Simulation summary

NbSnS3Se in Cm, sheet, 2 layers / optB88-vdW / work function: 5.74 eV